formula, space group, case, method, calculated Eg [eV]
Al8Se5S3, #6, +0.8% biaxial strain in the (001) plane, PBE+D3, 1.1